Simulation summary

Formula  Space group  Functional  Real part of the dielectric function at 633 nm  Imaginary part of the dielectric constant at a wavelength of 633 nm
monoclinic HfZr$_2$NbN$_4$  P2/m  r2SCAN  -18  5.8
hexagonal Sc$_6$IrSb$_2$  P$\bar{6}$2m  r2SCAN  0.61  11